First-principles data

Al$_{2}$As$_{3}$In$_{2}$P [Fmm2, no. 42], neutral P vacancy, 40-atom cell, from the pure elements | PBE (remark: doubtful) | energy of formation 3.02 eV